r2SCAN gives Ag4In4WO4(SeO4)7 (space group Cm) a volume of 14.8 Å³ per atom.